| crystal | case | theory | remark | result |
|---|---|---|---|---|
| Ru(0001)-(1×1)-H with H in all fcc hollows | C atom (in C9H24NO3Si, which has no bond to the surface; bonded to 2 H, N and C) of reacted (3-aminopropyl)triethoxysilane (turned into C9H24NO3Si (with H from the slab, with no bond to the surface)), coverage 0.63 per nm² | r2SCAN ΔSCF on r2SCAN+rVV10 geometries | not checked against measurements; other products may be lower | initial-state part of the C 1s shift (relative to C bonded to 2 H, N and C in gaseous APTES, after adding the adsorbate-free surface's work function) 2.91 eV |
| adsorbate-free Mo (110) facet | C atom (in C8H10O2Ru; bonded to 3 C and Ru; one of 2 alike) of the adsorbed product of the step Ru(dmbd)(CO)3 → Ru(dmbd)(CO)2* + CO* (dmbd = 2,3-dimethylbutadiene), coverage 0.89 per nm² | r2SCAN ΔSCF on r2SCAN+rVV10 geometries | not checked against measurements; the product may have lower forms | initial-state part of the C 1s shift (relative to C bonded to 3 C and Ru in gaseous Ru(dmbd)(CO)3, after adding the adsorbate-free surface's work function) 0.31 eV |
| α-cristobalite SiO2(101) with 4.9 single silanols per nm² | C atom (in C6H20HfLaN3O2; bonded to 3 H, N and La) of the adsorbed product of the step La-O-H* + Hf(NMe2)4 → La-O-Hf(NMe2)3* + HNMe2 (earlier: LaCp3 binds at O-H and loses Cp as CpH, then H2O replaces the grafted group's Cp with OH, releasing CpH (twice)), coverage 0.61 per nm² | r2SCAN ΔSCF on r2SCAN+rVV10 geometries | not checked against measurements; the product may have lower forms | initial-state component of the C 1s XPS chemical shift with respect to C bonded to 3 H and N in gaseous tetrakis(dimethylamido)hafnium 1.36 eV |
| adsorbate-free Ir (111) facet | C atom (bonded to 2 H and 2 C; one of 2 alike) of intact adsorbed (1,3-cyclohexadiene)(methylcyclopentadienyl)iridium, coverage 0.98 per nm² | r2SCAN ΔSCF on r2SCAN+rVV10 geometries | not checked against measurements; partly dissociated, with a bond stretched by over 18% | initial-state part of the C 1s shift (relative to C bonded to 2 H and 2 C in gaseous Ir(MeCp)(chd), after adding the adsorbate-free surface's work function) 2.66 eV |
| TiN(111) with a complete O monolayer at the would-be N positions and 1/3 ML of H bound to O | C atom (in C7H18NSi, which has no bond to the surface; bonded to 3 H and Si; C-Si 1.87 Å) of reacted trimethyl(pyrrolidino)silane (turned into C7H18NSi (with H from the slab, with no bond to the surface)), coverage 1.08 per nm² | r2SCAN ΔSCF on r2SCAN+rVV10 geometries | not checked against measurements; an idealized termination; other products may be lower | initial-state part of the C 1s shift (relative to C bonded to 3 H and Si in gaseous SiMe3(NC4H8), after adding the adsorbate-free surface's work function) 1.80 eV |
| adsorbate-free Cu (111) facet | C atom (bonded to H, C and N; 4.3 Å above the adsorbate-free surface's top heavy atom) of intact adsorbed imidazole, coverage 1.14 per nm² | r2SCAN ΔSCF on r2SCAN+rVV10 geometries | not checked against measurements | initial-state part of the C 1s shift (relative to C bonded to H, C and N in gaseous imidazole, 1.37 and 1.37 Å from its heavy neighbours, after adding the adsorbate-free surface's work function) 2.07 eV |
| bare NiAl(110) | C atom (bonded to 3 H and N; one of 3 alike) of intact adsorbed NMe3, coverage 1.08 per nm² | r2SCAN ΔSCF on r2SCAN+rVV10 geometries | not checked against measurements | initial-state part of the C 1s shift (relative to C bonded to 3 H and N in gaseous NMe3, after adding the adsorbate-free surface's work function) 1.70 eV |
| clean (111) facet of bixbyite-structured In2O3 | C atom (in C5H7O2; bonded to O and 2 C; one of 2 alike) of reacted acetylacetone (enol) (split into C5H7O2 (on In) and H (on O)), coverage 0.56 per nm² | r2SCAN ΔSCF on r2SCAN+rVV10 geometries | not checked against measurements; other products may be lower | initial-state part of the C 1s shift (relative to C bonded to O and 2 C in gaseous Hacac, 1.31, 1.38 and 1.49 Å from its heavy neighbours) 0.84 eV |
| hydroxylated monoclinic HfO2(-111), with 2.3 terminal OH and 2.3 bridging OH per nm² | C atom (bonded to O and Co, and to O of the surface) of intact adsorbed CoCp(CO)2, coverage 0.76 per nm² | r2SCAN ΔSCF on r2SCAN+rVV10 geometries | not checked against measurements; a bond of the surface opens | initial-state part of the C 1s shift (relative to C bonded to O and Co in gaseous CoCp(CO)2) 1.17 eV |
| clean C54-TiSi2(001) | C atom (bonded to 3 H and C; C-C 1.50 Å) of intact adsorbed acetylacetone (enol), coverage 0.64 per nm² | r2SCAN ΔSCF on r2SCAN+rVV10 geometries | not checked against measurements; the thin slab distorts; the surface is metastable, as it has a lower form | initial-state part of the C 1s shift (relative to C bonded to 3 H and C in gaseous Hacac, 1.50 Å from its heavy neighbour, after adding the adsorbate-free surface's work function) 0.16 eV |
| alpha-Al2O3 | C(O)–Va(O), charge +2, atom: C with 1 O at 1.75 Å and 3 Al at 1.96 to 2.13 Å, part of the defect | r2SCAN ΔSCF | such values missed their lab check | initial-state component of the C 1s XPS chemical shift, referenced to carbon substituting for aluminum in the +1 charge state -6.37 eV |
| adsorbate-free Rh (111) facet | C atom (in C6H5CoO; bonded to H, 2 C and Co; one of 5 alike) of the adsorbed product of the step CoCp(CO)2 → Co(C5H5)(CO)* + CO*, coverage 1.01 per nm² | r2SCAN ΔSCF on r2SCAN+rVV10 geometries | not checked against measurements; the product may have lower forms | initial-state part of the C 1s shift (relative to C bonded to H, 2 C and Co in gaseous CoCp(CO)2, after adding the adsorbate-free surface's work function) 0.81 eV |